According to DFT (r2SCAN), LuLiCs₂Cl₆ (Fm3̄m) has a calculated band-gap energy of 5.8 eV.

According to r2SCAN+D4, Y6AuTe5 (P-3m1) has an E_f of -1.4 eV/atom.

According to r2SCAN+rVV10, Ga₂PtNa(0001) (R3̄m) has an E_surf of 0.2 J m⁻².

According to DFT (PBEsol), NaZr8In4Al2N4 (Pmm2) has a shear modulus of 36 GPa and a Young's modulus E of 91 GPa.

At the r2SCAN+rVV10 level, ordered LiMg₀.₅Zn₀.₅P (I4̄2d) shows a static relative permittivity εr screening a point charge of 12.8.

According to DFT (r2SCAN), Fe₂CaSi₂ (I4/mmm) (elements: metals) has a formation energy of the most stable exchange antisite pair of 1.95 eV.

At the DFT (r2SCAN) level, Zn₃₀SiTe₂₉ (P1) shows a cell volume per atom of 28 Å³/atom.

According to DFT (PBEsol), Pd₂Zr₃NaN (Fd3̄m) has a magnetic moment per atom of 0.0 Bohr magnetons per atom.

According to DFT (r2SCAN), Au₃Ag₂Ti₄C₃ (P6₃/mmc) has a cell volume per atom of 14 Å³/atom.

At the hybrid DFT (HSE06) level, rutile tin dioxide shows a calculated Eg^dir of 2.84 eV and a calculated E_gap with SO coupling of 2.84 eV. When SnO2 (P42/mnm) is measured, the band gap is 3.6 eV (n-type) and the band gap is 3.5 eV (approximate).

At the DFT (r2SCAN) level, the (31-1) surface of GdY17Ga6O36 (Cm) (remark: may be polar) shows an E_surf of 1.4 J m⁻².

At the r2SCANh level, Ga₁₆PdCu₁₅Se₁₆S₁₅I (P1) shows a cell volume per atom of 20 Å³/atom.

At the DFT (r2SCAN) level, Al₆MgSiAs₈ (P4̄2₁m) shows a D_calc of 3.68 g/cm^3, an energy above the convex hull of competing phases of 9 meV/atom and a cohesive energy per atom of 3.74 eV/atom.

At the r2SCAN+U level, TiMnO₄ (P4̄2₁m) (element: O) shows a formation energy of a surface O vacancy of -0.26 eV.

According to r2SCAN+rVV10, AuCo₂Se₄ (Fd3̄m) has an E_f of -0.3 eV/atom.

At the DFT (r2SCAN) level, Ga₃Ni₄Y₂(150) (Cmce) (non-spin-polarized) shows an E_surf of 1.5 J m⁻².

At the DFT (r2SCAN) level, TlPb3HfNb3O13 (R3) shows a cell volume per atom of 15 Å³/atom.

At the r2SCAN+rVV10, with faces that a learned potential relaxed and DFT didn't level, Y₂LiI₃ (I4/mmm) (face: (0 0 1)) shows a 5 nm particle formation energy from slabs optimized with a machine learning potential rather than DFT of -1.044 eV/atom.

According to DFT (r2SCAN), V₈TaSn₂GdO₂₈ (P2₁) (remark: the magnetic order is undecided) has a largest site-resolved magnetic moment of 6.85 μ_B, a volume magnetization μ0M of 0.12 T and an energetic preference for ferromagnetism over the lowest-lying alternative ordering of 0.0 meV per magnetic atom.

At the r2SCAN+rVV10 level, Ba3ScNbO6Br (P4/nmm) (remark: the magnetic order is undecided) shows a largest site-resolved magnetic moment of 0.30 μ_B, a volume magnetization μ0M of 0.00 T, an absolute spin polarisation at the Fermi level of 0.00 % and an energetic preference for ferromagnetism over the lowest-lying alternative ordering of -4 meV per magnetic atom.

At the DFT (r2SCAN) level, Co₃NaGeO₈ (R3̄m) shows an E_f of -1.4 eV/atom.

According to DFT (r2SCAN), GaFe₃B₂ (P6/mmm) has a largest site-resolved magnetic moment of 2.08 μ_B, a volume magnetization μ0M of 0.00 T, an absolute spin polarisation at the Fermi level of 0.00 % and an energetic preference for ferromagnetism over the lowest-lying alternative ordering of -67 meV per magnetic atom.

According to DFT (r2SCAN), ScTi2W2NiCu3 (I4mm) has a D_calc of 9.70 g/cm^3, an energy above the convex hull of competing phases of 48 meV/atom, a cohesive energy per atom of 5.24 eV/atom and a total DOS at the Fermi energy of 0.58 per eV per atom.

According to DFT (r2SCAN), ordered MgSe₀.₅S₀.₅ (Pmmn) has an electronic contribution to the dielectric constant from r2SCAN of 5.38.

At the learned potential, on a structure that it relaxed and DFT didn't level, Al₂RhLi(110) (Fm3̄m) shows a MLIP adsorption energy of CO at the MLIP-relaxed geometry, without DFT relaxation of -1.16 eV.

At the r2SCAN+rVV10 level, a neutral nitrogen-site vacancy (V_N) in PbCaN (P4/nmm) shows a ΔM_tot per vacancy of 0.00 μ_B.

At the r2SCAN+rVV10 level, CsBa12O12 (Fmmm) shows a magnetic moment per atom of 0.0 Bohr magnetons per atom.

At the r2SCAN+rVV10 level, La₅As₄Se (Immm) shows an E_f of -2.0 eV/atom.

At the r2SCAN+rVV10 level, Cd₇Hg₇GdLiTe₈Se₈ (Pm) shows an E_f of -0.5 eV/atom.

At the DFT (r2SCAN) level, YNb3Se6 (P6322) shows a shear modulus of 48 GPa and a Young's modulus E of 119 GPa.

According to hybrid DFT (HSE06), Mo₃Na₂Se₄ (P1̄) has a calculated band-gap energy of 1.8 eV.

According to hybrid DFT (HSE06), TaBr3Cl (C2/m) has a calculated band-gap energy of 2.1 eV.